With r²SCAN+rVV10, we obtain for a free-standing (112) film of 8 cation layers cut from tetragonal (P42/nmc) Hf0.5Zr0.5O2 (indexed on a 3.6 × 3.6 × 5.2 Å cell, Hf and Zr in alternate planes, with 1 × (O replaced by 2 Cl) on each face per 37 Å² cell) (remark: not checked against measurements; it may have no barrier to the lower form; only metastable) a mean bond length of Cl bound to 1 cation (at the face with the lower vacuum level) of 2.41 Å, a mean Bader charge of Cl bound to 1 cation (at the face with the lower vacuum level) of -0.66 e, a mean bond length of O bound to 3 cations (at the face with the lower vacuum level) of 2.08 Å and a mean Bader charge of O bound to 3 cations (at the face with the lower vacuum level) of -1.29 e.